According to BEEF-vdW on rescaled rev-vdW-DF2 geometries, indium replacing one silicon atom in the topmost atomic plane of the nickel/silicon-terminated (111) surface of NiSi (lattice parameters b < a < c) (remark: the same calculation in rev-vdW-DF2 missed its lab check on pure metals) has an energy change on replacing one silicon atom with indium drawn from gaseous InH3 less 3/2 H2, the removed atom going to solid silicon of -2.06 eV and a seg. energy (ref. like site at depth 4.9 Å, negative favors this site) of -1.35 eV.